Within PET-OMAD-S (machine-learned potential), orthorhombic InScLaN<sub>3</sub> (Imm2) (remark: doubtful: it relaxed to a cell whose proportions differ from the given one's by over 8%) is found to have a lowest zone-center optical phonon frequency (negative if imaginary) of 63.93 cm^-1.
orthorhombic ordered Cd<sub>0.5</sub>Zn<sub>0.5</sub>SnO<sub>2</sub> (Pmm2) (at 6 gigapascals) was studied in PBE+D3(BJ), where its V/N equals 14.5 Å^3/atom.
W3O8 (Cmmm) (-0.75% biaxial strain in the (001) plane) was studied in CHGNet 0.3.0 (machine-learned potential), where its strain energy per atom equals 2.471 meV atom⁻¹ and its avg. in-plane stress (+ = tension) equals -4.539 GPa.
ScBa2NbO6 (P4/mmm) (+4.5% biaxial strain in the (001) plane, other dimensions held) was studied in PBEsol, where its nearest-neighbor distance averaged over all atoms equals 2.224 Å, its shortest center-to-vertex distance in the Nb coordination polyhedron equals 1.929 Å and its longest center-to-vertex distance in the Nb coordination polyhedron equals 2.142 Å.
rhombohedral Ga<sub>2</sub>Cd<sub>3</sub>O<sub>6</sub> (R3m) was studied in MACE-MPA-0 (machine-learned potential), where its B<sub>0</sub> equals 122 GPa.
Within LDA, Pb3Sn2MgS6 (P4mm) (at 0.5 GPa) is found to have a calculated bandgap energy of 0.00 eV.
Within PET-OMat-S (machine-learned potential), FeCoB2 (I-4m2) (-1% uniaxial strain along [100]) is found to have a strain energy per atom of 0.669 meV atom⁻¹ and an axial stress under uniaxial loading (tensile positive) of -2.680 GPa.
Within PBEsol, tetragonal ordered AlP<sub>0.6</sub>As<sub>0.4</sub> (I-4m2) is found to have a ρ of 2.929 g cm⁻³, a nearest-neighbor distance averaged over all atoms of 2.394 Å, a unit-cell parameter a of 3.930 Å, a lattice parameter c of 27.73 Å and an average of the 4 shortest interatomic distances from the Al site of 2.405 Å.
Within PBE0@PBE, B1 cadmium monosulfide is found to have a calculated bandgap energy of 1.81 eV. Measurements on CdS (phase not stated) find a band gap of 2.4 eV (bulk macrocrystals).
tetragonal In<sub>3</sub>Cd<sub>2</sub>RhCe (P-4m2) was studied in PBE, where its electronic density of states near the Fermi level (within about 0.2 eV) equals 1.259 states/eV per atom, its near-E<sub>F</sub> spin polarization equals 56.79 % and its maximum spin magnetic moment on a single atom equals 0.550 μ_B.
cubic ordered Sn<sub>0.5</sub>Si<sub>0.5</sub>O<sub>2</sub> (F-43m) was studied in LDA, where its B<sub>0</sub> equals 111 GPa.
tetragonal Ti<sub>2</sub>CaPbO<sub>6</sub> (P4/mmm) (at 8 gigapascals) was studied in optB88-vdW, where its calculated bandgap energy equals 2.02 eV.
Within AM05, Bi2ScAlO6 (P-6m2) is found to have a V/N of 13.9 Å^3/atom.
titanium(IV) oxide-II (Pbcn) (-2% equibiaxial strain in (100)) was studied in GFN1-xTB (tight binding), where its hole effective mass (harmonic mean over directions) equals 1.014 m_0, its strain energy per atom equals 7.680 meV atom⁻¹ and its avg. in-plane stress (+ = tension) equals -6.836 GPa. When unstrained TiO2 (anatase, I41/amd) is measured, the hole mass is 0.8 m_e.
orthorhombic AgCuKI<sub>3</sub> (Pmm2) was studied in PBE, where its ΔH<sub>f</sub> equals -0.71 eV/atom.
Within PBEsol, B8 aluminum monophosphide is found to have a V/N of 15.9 Å^3/atom.
rhombohedral magnesium silicon nitride (R3m) (+1.5% equibiaxial strain in (0001)) was studied in PBE, where its V/N equals 11.3 Å^3/atom.
orthorhombic ordered PbZr<sub>0.5</sub>Ti<sub>0.5</sub>O<sub>3</sub> (Pmm2) was studied in r2SCAN (remark: doubtful: it includes the strain energy of another functional's geometry), where its ΔH<sub>f</sub> equals -2.67 eV/atom.
tetragonal Mo2B (I4/mcm) (+2% biaxial strain in the (001) plane, other dimensions held) was studied in WC, where its calculated bandgap energy equals 0.00 eV. In experiments on unstrained Mo2B (I4/mcm), the band gap is 0 eV (a metal, no gap).
monoclinic Mg<sub>2</sub>GeO<sub>2</sub>Te<sub>2</sub> (Cm) was studied in PBEsol, where its ρ equals 4.766 g cm⁻³, its nearest-neighbor distance averaged over all atoms equals 2.098 Å, its unit-cell parameter a equals 10.88 Å, its b-axis length equals 8.119 Å, its lattice parameter c equals 6.464 Å and its β (conventional cell) equals 94.55 deg.
monoclinic Ni<sub>3</sub>CoGe<sub>2</sub>Si<sub>2</sub> (Pm) (+1.5% equibiaxial strain in (001)) was studied in PBEsol, where its V/N equals 12.5 Å^3/atom.
Within PBEsol, monoclinic NbTaHfN<sub>3</sub> (P2<sub>1</sub>/m) (uniaxially strained by -2.4% along [100]) is found to have a longest center-to-vertex distance in the Ta coordination polyhedron of 2.221 Å and an average lateral strain of 0.732 %.
Within MACE-MPA-0 (machine-learned potential), NbTa3O8 (Cm) is found to have a lowest zone-center optical phonon frequency (negative if imaginary) of 51.05 cm^-1.
rhombohedral Cd<sub>3</sub>PbSe<sub>4</sub> (R3m) was studied in PBEsol, where its V/N equals 30.5 Å^3/atom.
Within PBE+D3(BJ), rhombohedral tungsten(IV) sulfide is found to have a ΔH<sub>f</sub> of -0.95 eV/atom. In the lab, WS2 (C7, P63/mmc) shows a formation enthalpy of -259.4 kJ/mol (298.15 K).
tetragonal HgKRbO<sub>2</sub> (I4mm) (uniaxially strained by +1.2% along [001]) was studied in PBE, where its total (electronic + ionic) dielectric constant equals 7.7.
Within PBEsol, TiTaNb2Ni8 (R3m) is found to have a calculated bandgap energy of 0.00 eV.
cubic RuMo<sub>7</sub> (Im-3m) was studied in SevenNet-l3i5 (machine-learned potential), where its ΔH<sub>f</sub> equals 0.02 eV/atom.
Within PBE+D3, alpha-lithium aluminium oxide is found to have a calculated bandgap energy of 6.32 eV.
monoclinic ordered Ge<sub>0.25</sub>Si<sub>0.75</sub>O<sub>2</sub> (C2) (+2% equibiaxial strain in (100)) was studied in PET-OMat-S+D3(BJ) (machine-learned potential), where its strain energy per atom equals 1.580 meV atom⁻¹ and its avg. in-plane stress (+ = tension) equals 0.881 GPa.
Within revPBE+D3(BJ), GaB6As5Sb2 (R3m) is found to have a ΔH<sub>f</sub> of 0.18 eV/atom.
Within LDA, rhombohedral CoFeS<sub>2</sub> (R-3m) (remark: doubtful: it includes the strain energy of another functional's geometry) is found to have a ΔH<sub>f</sub> of -0.27 eV/atom.